First-principles data

Q: What does PBEsol give for tetragonal BaSrCd2Cr4O16 [P-4m2] (remark: doubtful)?
A: The harmonic mean of the directional hole effective masses is 2.212 mₑ.

Task: estimate the HSE12s result for a sheet of WO2Cl2 [Cc] (2 layers) (remark: doubtful).
Answer: harmonic mean of the directional hole effective masses 1.862 mₑ

Task: estimate the HSE06 result for rhombohedral La2YLuO6 [R3].
Answer: harmonic mean of the directional hole effective masses 1.445 mₑ and mixing enthalpy with respect to R-3 LaLuO3 and R-3 LaYO3 0.112 meV/atom

Q: What does WC give for Zr2Au2AlGa [P-4m2]?
A: The harmonic mean of the directional hole effective masses is 0.265 mₑ.

Task: estimate the PBEsol result for rhombohedral HgGa4P4Se [R3m].
Answer: harmonic mean of the directional hole effective masses 0.237 mₑ, Hill-averaged shear modulus GH 40.40 GPa, VRH-averaged elastic modulus E 103.2 GPa, C11 136.5 GPa and C12 44.62 GPa

Task: estimate the rVV10 result for an ultrathin sheet of trigonal PbZnSeTe [P3m1] (1-layer slab).
Answer: harmonic mean of the directional hole effective masses 0.171 mₑ

Task: estimate the HSE06 result for trigonal Al6AsN5 [P31m] (remark: doubtful).
Answer: harmonic mean of the directional hole effective masses 1.603 mₑ

Q: What does r²SCAN give for TlCdSbBr6 [P312]?
A: The harmonic mean of the directional hole effective masses is 1.739 mₑ.

Task: estimate the LDA result for orthorhombic BeZn2S3 [Imm2].
Answer: harmonic mean of the directional hole effective masses 0.440 mₑ

Q: What does r²SCAN give for rhombohedral K3Au3As2 [R-3m] (remark: doubtful)?
A: The harmonic mean of the directional hole effective masses is 0.520 mₑ.

Q: What does WC give for Ba2MgP2 [Cmc21]?
A: The harmonic mean of the directional hole effective masses is 0.457 mₑ.

Q: What does r2SCAN+rVV10 give for an ultrathin sheet of rhombohedral Th2S2SeH2 [R-3m] (1-layer slab)?
A: The harmonic mean of the directional hole effective masses is 0.971 mₑ.

Task: estimate the r²SCAN result for monoclinic Bi3GaO6 [P21/c] (remark: doubtful).
Answer: harmonic mean of the directional hole effective masses 3.086 mₑ

Task: estimate the mTASK result for monoclinic Al4Si4TeSe3 [Pm].
Answer: harmonic mean of the directional hole effective masses 0.543 mₑ

Q: What does HSE06 give for orthorhombic Pb3TeO4I2 [Amm2] (remark: doubtful)?
A: The harmonic mean of the directional hole effective masses is 0.794 mₑ.

Q: What does PBEsol give for cubic Fr2KAlCl6 [Fm-3m] (remark: doubtful)?
A: The harmonic mean of the directional hole effective masses is 2.359 mₑ.